Task: estimate the r2SCAN+rVV10 result for the etch step *IrO2 + *O → IrO3(g) (the Ir is an adatom, and takes O from the terrace) on Ir(111) with 8.8×10¹⁴ cm⁻² O adsorbed on the terrace (surface unit cell of 1.02 nm²) (remark: its electronic state is in doubt).
Answer: iridium-oxygen distance in the transition-state geometry, for the bond that forms 2.39 Å, length of the shortest of 3 scissile Ir-O bonds in the transition-state geometry 2.04 Å, Ir–O separation at the saddle point (longest of 3 bonds broken in the reaction) 3.76 Å and lower bound on the imaginary frequency of the first-order saddle point 202 cm⁻¹